First-principles data

Q: What does r2SCAN give for Cu at the Σ9 (114)[1-10] symmetric tilt grain boundary in fcc Ir (substituting for Ir, 3.19 solute atoms per nm²) (remark: a lower structure may exist)?
A: The min. Cu-Ir interatomic distance, d_min is 2.52 Å, the shortest Cu–Cu interatomic distance is 2.72 Å, the Bader charge of the Cu solute is 0.32 e and the normal expansion relative to the clean grain boundary is -0.09 Å.